Within DFT (r2SCAN), a (11$\bar{2}$0)-oriented surface of gallium aluminum selenide (GaAlSe$_{3}$) in #161 (6.4-Å-thick slab) (remark: doubtful: it includes the strain energy of another functional's geometry) is found to have an E$_{surf}$ of 0.32 J m⁻². Within DFT (r2SCAN), a (100)-oriented surface of Y$_{2}$ZrCo$_{2}$ intermetallic in #71 (5.6-Å-thick slab) is found to have an E$_{surf}$ of 1.56 J m⁻². Within DFT-PBEsol, a (100)-oriented surface of Ta$_{5}$Mo$_{4}$ intermetallic in #139 (19.3-Å-thick slab) is found to have an E$_{surf}$ of 3.71 J m⁻². A (11$\bar{2}$0)-oriented surface of BiKSSe in #160 (10.4-Å-thick slab) was studied in hybrid DFT (HSE06), where its E$_{surf}$ equals 0.38 J m⁻². Within hybrid DFT (HSE06), the (11-20) surface of TiV2C2 in R-3m (7.3 Å film) (remark: doubtful: it includes the strain energy of another functional's geometry) is found to have an E$_{surf}$ of 3.58 J m⁻². A (010)-oriented surface of CaPtAl intermetallic in #57 (3.8-Å-thick slab) was studied in DFT (r2SCAN), where its E$_{surf}$ equals 1.36 J m⁻². The (10-10) surface of Sc2GeS in R-3m (5.4 Å film) was studied in DFT-PBEsol, where its E$_{surf}$ equals 1.67 J m⁻². Within DFT (LDA), a (110)-oriented surface of Cu$_{2}$SeSiTe$_{2}$ in #36 (12.1-Å-thick slab) (remark: doubtful: it includes the strain energy of another functional's geometry) is found to have an E$_{surf}$ of 0.38 J m⁻². The (100) surface of YRhBi2 in P4/nmm (4.5 Å film) was studied in hybrid DFT (HSE06) (remark: doubtful: it includes the strain energy of another functional's geometry), where its E$_{surf}$ equals 0.54 J m⁻². A (100)-oriented surface of Br$_{2}$CaClNa in #63 (8.2-Å-thick slab) was studied in DFT (r2SCAN), where its E$_{surf}$ equals 0.40 J m⁻². A (100)-oriented surface of Fe$_{5}$Co$_{3}$ intermetallic in #139 (7.9-Å-thick slab) was studied in HISS (remark: doubtful: it includes the strain energy of another functional's geometry), where its E$_{surf}$ equals 2.21 J m⁻². A (001)-oriented surface of NbRu$_{6}$Al$_{5}$ intermetallic in #71 (19.1-Å-thick slab) was studied in DFT (r2SCAN), where its E$_{surf}$ equals 2.43 J m⁻². The (10-11) surface of Ta6Ni7 in R-3m (4.1 Å film) was studied in r2SCAN+rVV10, where its E$_{surf}$ equals 3.26 J m⁻². Within OFR2, the (100) surface of Ta2Co2Al in P4/mbm (10.2 Å film) (remark: doubtful: it includes the strain energy of another functional's geometry) is found to have an E$_{surf}$ of 2.81 J m⁻². A (10$\bar{1}$0)-oriented surface of Mg$_{3}$Y$_{2}$Cu intermetallic in #194 (5.1-Å-thick slab) was studied in SevenNet-0 (machine-learned potential), where its E$_{surf}$ equals 0.72 J m⁻². Within DFT-PBEsol, the (010) surface of In2AlBSb4 in Cm (8.6 Å film) is found to have an E$_{surf}$ of 0.36 J m⁻². Within DFT-PBEsol, a (11$\bar{2}$0)-oriented surface of barium strontium rhodium germanide (BaSrRhGe) in #160 (8.6-Å-thick slab) is found to have an E$_{surf}$ of 0.62 J m⁻². The (100) surface of AgCu2Al2 in P4/mbm (10.7 Å film) was studied in HISS (remark: doubtful: it includes the strain energy of another functional's geometry), where its E$_{surf}$ equals 1.08 J m⁻². A (110)-oriented surface of silver tin antimonide (AgSnSb) in #216 (9.5-Å-thick slab) was studied in SevenNet-0 (machine-learned potential), where its E$_{surf}$ equals 0.25 J m⁻². Within DFT-PBEsol, a (110)-oriented surface of lead zirconium fluoride (PbZrF$_{6}$) in #67 (12.5-Å-thick slab) is found to have an E$_{surf}$ of 0.32 J m⁻². A (010)-oriented surface of lead cadmium sulfide (PbCd$_{3}$S$_{4}$) in #8 (10.5-Å-thick slab) was studied in PET-OMAD-S (machine-learned potential), where its E$_{surf}$ equals 0.34 J m⁻². Within WC, a (11$\bar{2}$0)-oriented surface of Ti$_{2}$CuAl$_{4}$ intermetallic in #160 (7.0-Å-thick slab) (remark: doubtful: it includes the strain energy of another functional's geometry) is found to have an E$_{surf}$ of 1.55 J m⁻². A (100)-oriented surface of PdAu$_{6}$In$_{2}$ intermetallic in #12 (8.9-Å-thick slab) was studied in TM (remark: doubtful: it includes the strain energy of another functional's geometry), where its E$_{surf}$ equals 1.27 J m⁻². Within r2SCAN+rVV10, a (110)-oriented surface of VNi$_{2}$Zn intermetallic in #123 (5.4-Å-thick slab) is found to have an E$_{surf}$ of 2.67 J m⁻². The (010) surface of LiLa2NbO6 in P21/c (8.6 Å film) was studied in SevenNet-l3i5+D3(BJ) (machine-learned potential), where its E$_{surf}$ equals 1.23 J m⁻². Within vdW-DF3-opt2, a (010)-oriented surface of Al$_{5}$As$_{4}$N in #8 (5.8-Å-thick slab) (remark: doubtful: it includes the strain energy of another functional's geometry) is found to have an E$_{surf}$ of 0.88 J m⁻². A (110)-oriented surface of TaMo$_{3}$ intermetallic in #225 (11.2-Å-thick slab) was studied in DFT-PBEsol, where its E$_{surf}$ equals 3.15 J m⁻². Within DFT (r2SCAN), a (10$\bar{1}$0)-oriented surface of MgRh$_{3}$In$_{2}$ intermetallic in #164 (15.5-Å-thick slab) is found to have an E$_{surf}$ of 1.92 J m⁻². Within DFT (r2SCAN), a (100)-oriented surface of Pb$_{7}$S$_{5}$Se$_{2}$ in #2 (8.2-Å-thick slab) is found to have an E$_{surf}$ of 0.37 J m⁻². Within SevenNet-0 (machine-learned potential), a (010)-oriented surface of calcium lead telluride (CaPb$_{2}$Te$_{3}$) in #71 (9.6-Å-thick slab) is found to have an E$_{surf}$ of 0.20 J m⁻². A (010)-oriented surface of hafnium rhodium silicide (HfRhSi) in #62 (7.8-Å-thick slab) was studied in SevenNet-l3i5 (machine-learned potential), where its E$_{surf}$ equals 1.96 J m⁻². A (110)-oriented surface of Ag$_{2}$CuAl intermetallic in #99 (6.4-Å-thick slab) was studied in PET-MAD-S 1.6 (machine-learned potential), where its E$_{surf}$ equals 1.13 J m⁻².